Simulation summary

According to r2SCAN+rVV10, SnSb2Te4 [R-3m, no. 166] has a B/G of 1.45, a speed of sound (longitudinal) of 3.15 km/s, a speed of sound (transverse waves) of 1.89 km/s, a mean sound velocity v_m of 2.09 km/s, a T_Debye of 195 K and an amorphous limit of the lattice thermal conductivity of 0.38 W m⁻¹ K⁻¹.